Simulation summary

MeSH adsorbed on Si(100)-(2×1), with one Cl on each dimer atom, molecularly adsorbed at 0.85 per nm² / ωB97M-V//r2SCAN+rVV10 (remark: not checked against measurements) / E_ads (negative for stable adsorption): -0.24 eV
aqueous [CdF(OH)(H2O)3], trigonal bipyramidal, singlet / ωB97M-V/SMD//B3LYP-D4 with 12 explicit outer waters / intrinsic atomic orbital charge summed over the explicit outer waters: -0.03 e